Compound  Symmetry  Functional  Formation energy [eV/atom]
tetragonal NiCo2MnC  P4/mmm, #123  DFT-r2SCAN  -0.03
hexagonal Ni6NbHf  P-6m2, #187  DFT-r2SCAN  -0.37
cubic SnZrF6  Fm-3m, #225  DFT-PBE  -3.19
KFeS2  P21/c  DFT-r2SCAN  -1.03
BaAg2  P6/mmm  DFT-r2SCAN  -0.29
hexagonal Rh3SrSi2  P6/mmm, #191  DFT-r2SCAN  -0.93
monoclinic Ni3Li2O6  C2/m, #12  r2SCANh  -1.42
rhombohedral Fe2Pb3Sr3O12  R3, #146  r2SCAN+U  -1.88
tetragonal AuYNa2O3  P4/mmm, #123  r2SCAN+rVV10  -2.13
triclinic Pb7Tl2K6  P1, #1  DFT-r2SCAN  -0.27
monoclinic CdNa2Se2  P2/m, #10  r2SCAN+rVV10  -1.07
monoclinic Zn3Cu5Gd4  Pm, #6  DFT-PBE  -0.31
HgGa2CrCl8  P-1  r2SCAN+U  -1.16
rhombohedral FeCuNa2O4  R-3m, #166  r2SCAN+U  -1.49
tetragonal TiCaBaO4  I-4, #82  DFT-r2SCAN  -3.15
dhcp Nd  -  DFT-r2SCAN  0.00